{"compound": "AlPd₃CoNi", "space_group": "P6̄m2, #187", "method": "LDA+SOC", "mean density of states in a window of roughly ±0.2 eV centred on E_F [states/eV per atom]": 1.156, "largest atomic spin magnetic moment [Bohr magnetons]": 1.802, "magnitude of the largest atomic orbital magnetic moment [Bohr magnetons]": 0.134}
{"compound": "CoRhRu", "space_group": "Pmm2, #25", "method": "DFT (LDA)", "mean density of states in a window of roughly ±0.2 eV centred on E_F [states/eV per atom]": 1.480, "spin polarization near the Fermi level [%]": -6.14, "largest atomic spin magnetic moment [Bohr magnetons]": 1.405}
{"compound": "Al₃Fe₅", "space_group": "Im3̄m, #229", "system": "+2% biaxial strain in the (001) plane", "method": "HSEsol", "mean density of states in a window of roughly ±0.2 eV centred on E_F [states/eV per atom]": 0.314, "spin polarization near the Fermi level [%]": -27.02, "largest atomic spin magnetic moment [Bohr magnetons]": 3.012}
{"compound": "SnAuAg₂", "space_group": "P4/mmm, #123", "system": "on the lattice of Cu2AuSn", "method": "DFT (PBEsol)", "mean density of states in a window of roughly ±0.2 eV centred on E_F [states/eV per atom]": 0.267, "average v_F [10⁵ m/s]": 11.58}
{"compound": "ordered Al₀.₅Ga₀.₅", "space_group": "Cmcm, #63", "system": "on the lattice of AlSb", "method": "DFT (LDA)", "remark": "doubtful", "mean density of states in a window of roughly ±0.2 eV centred on E_F [states/eV per atom]": 0.661, "average v_F [10⁵ m/s]": 8.166}
{"compound": "Sc3AsSeS", "space_group": "Imm2", "method": "MS-B86bl", "mean density of states in a window of roughly ±0.2 eV centred on E_F [states/eV per atom]": 0.451}
{"compound": "Ga₇Y₃", "space_group": "Cmmm, #65", "method": "DFT (r2SCAN)", "mean density of states in a window of roughly ±0.2 eV centred on E_F [states/eV per atom]": 0.395}
{"compound": "Ni₄Rh", "space_group": "I4/mmm, #139", "system": "+2% biaxial strain in the (001) plane", "method": "DFT (PBEsol)", "mean density of states in a window of roughly ±0.2 eV centred on E_F [states/eV per atom]": 1.711, "spin polarization near the Fermi level [%]": -50.84, "largest atomic spin magnetic moment [Bohr magnetons]": 0.660, "orbital magnetic moment μ_L of the most magnetic species [Bohr magnetons]": 0.054, "energy difference ΔE with respect to the unstrained lattice [meV per atom]": 6.920, "mean in-plane stress (negative in compression) [GPa]": 4.617}
{"compound": "AgCo₄WNb₂", "space_group": "Pmmm, #47", "system": "+1.5% uniaxial strain along [100]", "method": "DFT (PBEsol)", "mean density of states in a window of roughly ±0.2 eV centred on E_F [states/eV per atom]": 0.905, "energy difference ΔE with respect to the unstrained lattice [meV per atom]": 1.426, "uniaxial normal stress (compression negative) [GPa]": 2.608}
{"compound": "Cu₂MgBaP₂", "space_group": "P3̄m1, #164", "system": "+1.5% biaxial strain in the (10-10) plane", "method": "v2-sregTM", "mean density of states in a window of roughly ±0.2 eV centred on E_F [states/eV per atom]": 0.126}
{"compound": "HfZrI4Cl2", "space_group": "C2", "method": "r2SCAN+D3(BJ)", "remark": "doubtful", "mean density of states in a window of roughly ±0.2 eV centred on E_F [states/eV per atom]": 0.312}
{"compound": "Al₂Zr₅Si₃", "space_group": "R3̄m, #166", "method": "DFT (PBEsol)", "mean density of states in a window of roughly ±0.2 eV centred on E_F [states/eV per atom]": 0.597}
{"compound": "FeV₂", "space_group": "I4/mmm, #139", "method": "rMS-RPBEl", "remark": "doubtful", "mean density of states in a window of roughly ±0.2 eV centred on E_F [states/eV per atom]": 0.728, "average v_F [10⁵ m/s]": 3.669, "spin polarization near the Fermi level [%]": 15.97, "largest atomic spin magnetic moment [Bohr magnetons]": 1.377}
{"compound": "OsRbCsCl₄Br₂", "space_group": "I4̄m2, #119", "method": "PBEsol+SOC", "mean density of states in a window of roughly ±0.2 eV centred on E_F [states/eV per atom]": 0.351, "largest atomic spin magnetic moment [Bohr magnetons]": 1.014, "magnitude of the largest atomic orbital magnetic moment [Bohr magnetons]": 0.298}
{"compound": "full-Heusler GaCo₂Fe", "system": "-1.6% biaxial strain in the (001) plane", "method": "mBEEF", "mean density of states in a window of roughly ±0.2 eV centred on E_F [states/eV per atom]": 0.299, "average v_F [10⁵ m/s]": 5.736, "spin polarization near the Fermi level [%]": 31.09, "largest atomic spin magnetic moment [Bohr magnetons]": 2.855, "energy difference ΔE with respect to the unstrained lattice [meV per atom]": 5.448, "mean in-plane stress (negative in compression) [GPa]": -4.309}
{"compound": "L12 InSc₃", "method": "DFT (LDA)", "mean density of states in a window of roughly ±0.2 eV centred on E_F [states/eV per atom]": 1.736, "average v_F [10⁵ m/s]": 1.785}
{"compound": "In4NPAs2", "space_group": "P3m1", "method": "MVS", "mean density of states in a window of roughly ±0.2 eV centred on E_F [states/eV per atom]": 0.043}
{"compound": "Ti4AlC2O", "space_group": "P-6m2", "method": "HISS", "mean density of states in a window of roughly ±0.2 eV centred on E_F [states/eV per atom]": 0.251, "G_VRH [GPa]": 157.0, "VRH-averaged elastic modulus E [GPa]": 372.0, "C11 [GPa]": 431.1, "C12 [GPa]": 80.70, "C13 [GPa]": 86.16}
{"compound": "Al₃CuPt", "space_group": "I4mm, #107", "method": "DFT (PBEsol)", "mean density of states in a window of roughly ±0.2 eV centred on E_F [states/eV per atom]": 0.255}
{"compound": "Hf3Co2Ni3", "space_group": "P-62m", "method": "hybrid DFT (HSE06)", "mean density of states in a window of roughly ±0.2 eV centred on E_F [states/eV per atom]": 0.415}
{"compound": "Ni3AuIn2", "space_group": "P6/mmm", "system": "-2.4% biaxial strain in the (0001) plane", "method": "TPSS", "mean density of states in a window of roughly ±0.2 eV centred on E_F [states/eV per atom]": 0.784, "energy difference ΔE with respect to the unstrained lattice [meV per atom]": 18.37, "mean in-plane stress (negative in compression) [GPa]": -7.466}
{"compound": "CuAl6", "space_group": "C2/m", "system": "at 15 GPa", "method": "DFT (r2SCAN)", "mean density of states in a window of roughly ±0.2 eV centred on E_F [states/eV per atom]": 0.275}
{"compound": "LaC₂", "space_group": "Fm3̄m, #225", "system": "on the lattice of LaN2", "method": "HSEsol", "mean density of states in a window of roughly ±0.2 eV centred on E_F [states/eV per atom]": 0.669, "average v_F [10⁵ m/s]": 6.792}
{"compound": "Ag₅MgSr", "space_group": "I4̄m2, #119", "system": "+1% biaxial strain in the (001) plane, other dimensions held", "method": "DFT (PBEsol)", "mean density of states in a window of roughly ±0.2 eV centred on E_F [states/eV per atom]": 0.390, "energy difference ΔE with respect to the unstrained lattice [meV per atom]": 2.029, "mean in-plane stress (negative in compression) [GPa]": 1.600}
{"compound": "Mo2CrMn", "space_group": "Fm-3m", "method": "SCAN", "mean density of states in a window of roughly ±0.2 eV centred on E_F [states/eV per atom]": 0.888, "average v_F [10⁵ m/s]": 3.506}
{"compound": "SnTe", "space_group": "Pnma, #62", "system": "-0.5% uniaxial strain along [010]", "method": "rev-vdW-DF2", "mean density of states in a window of roughly ±0.2 eV centred on E_F [states/eV per atom]": 0.025}
{"compound": "GaPdZr₆", "space_group": "Pm3̄, #200", "method": "DFT (PBEsol)", "mean density of states in a window of roughly ±0.2 eV centred on E_F [states/eV per atom]": 1.082}
{"compound": "SnRh₂Zr", "space_group": "Fm3̄m, #225", "system": "on the lattice of ZrCo2Sn", "method": "DFT (r2SCAN)", "mean density of states in a window of roughly ±0.2 eV centred on E_F [states/eV per atom]": 0.810, "average v_F [10⁵ m/s]": 3.231}
{"compound": "W₃Ta₅", "space_group": "R32, #155", "system": "+2% uniaxial strain along [0001], other dimensions held", "method": "r2SCAN+rVV10", "mean density of states in a window of roughly ±0.2 eV centred on E_F [states/eV per atom]": 1.027}
{"compound": "W₂NbTe₆", "space_group": "Cm, #8", "method": "optB88-vdW", "mean density of states in a window of roughly ±0.2 eV centred on E_F [states/eV per atom]": 0.492}
{"compound": "Pd3Pb4", "space_group": "R-3m", "system": "on the lattice of Pd3Sn4", "method": "optB88-vdW", "mean density of states in a window of roughly ±0.2 eV centred on E_F [states/eV per atom]": 0.386}
{"compound": "Co₃AlY₂", "space_group": "R3̄m, #166", "system": "on the lattice of Y2FeCo3", "method": "MS2", "mean density of states in a window of roughly ±0.2 eV centred on E_F [states/eV per atom]": 0.921}